First-principles data

Compound; System; Method; Remark; Nearest-neighbour N_ads–Ir_surf distance [Å]; Internal N-H bond length of the adsorbate [Å]
NH3 on Ir(111) at an initial Cp coverage of 1.9 nm⁻²; slab cell with a surface area of 1.61 nm²; rev-vdW-DF2; the layer has a lower arrangement that the search missed; 2.15; 1.02